DFT results

| Formula | Space group | System | Functional | Remark | ΔEf [eV] |
|---|---|---|---|---|---|
| ordered AlP0.5As0.5 | P-4m2 | As_Al^{0}, 32-atom cell, from the pure elements | PW91 | doubtful: it includes the strain energy of another functional's geometry | 2.48 |
| GaAlN2 | P4/mmm | neutral N vacancy (next to 4 Al and 2 Ga), under +0.8% of biaxial strain in the (001) plane, 32-atom cell, from the pure elements | DFT (PBEsol) | - | 4.16 |
| SnSi3CGe3 | R3m | Va_Ge^{0} (site 3 of 3), 32-atom cell, from the pure elements | PET-OMat-S (machine-learned potential) | - | 3.01 |
| sellaite (magnesium fluoride) | - | Va_F^{0}, 24-atom cell, Mg-rich | PBEsol+D3(BJ) | doubtful: it includes the strain energy of another functional's geometry | 1.56 |
| indium gallium aluminum nitride In3Ga2AlN6 | P3m1 | Va_In^{0} (site 1 of 3), 36-atom cell, from the pure elements | MACE-MPA-0 (machine-learned potential) | - | 5.04 |
| H2MnO2 | C2/m | Va_O^{0}, 30-atom cell, from the pure elements | rSCAN | doubtful: it includes the strain energy of another functional's geometry | 3.75 |
| rock-salt barium telluride | - | H_i^{0}, 32-atom cell, Te-rich | MACE-MPA-0 (machine-learned potential) | - | 0.70 |
| zinc silicate phase II | - | Cu_i^{0}, 28-atom cell, from the pure elements | MACE-MPA-0 (machine-learned potential) | - | 3.04 |
| YSc2InN4 | I-4m2 | neutral N vacancy (next to 1 In, 3 Sc and 2 Y), 32-atom cell, from the pure elements | PET-OMat-S (machine-learned potential) | - | 2.73 |
| Ag3Sb | Pmm2 | neutral Ag vacancy (site 1 of 3), 32-atom cell, Sb-rich | DFT (PBE) | - | 0.29 |
| rhombohedral BiAlO3 | - | Va_O^{0}, 40-atom cell, from the pure elements | DFT-LDA | doubtful: it includes the strain energy of another functional's geometry | 5.02 |
| ordered Sr0.8Ca0.2Cl2 | Immm | Ca_i^{0}, 30-atom cell, from the pure elements | PET-OMat-S+D3(BJ) (machine-learned potential) | - | 1.92 |
| barium cadmium phosphide BaCd2P2 | P-3m1 | Va_Ba^{0}, 30-atom cell, from the pure elements | TPSS | doubtful: it includes the strain energy of another functional's geometry | 4.81 |
| ordered Sn0.5Ge0.25Si0.25O2 | P2 | Va_Sn^{0} (site 1 of 2), 48-atom cell, from the pure elements | PET-OMat-S (machine-learned potential) | - | 10.30 |
| ordered Ge0.5Si2.5N4 | I-4 | Ge_Si^{0} (site 1 of 2), 28-atom cell, from the pure elements | DFT (PBEsol) | - | 2.44 |
| GaAl2BN4 | Aem2 | neutral Ga vacancy, 32-atom cell, from the pure elements | SevenNet-0+D3(BJ) (machine-learned potential) | - | 6.91 |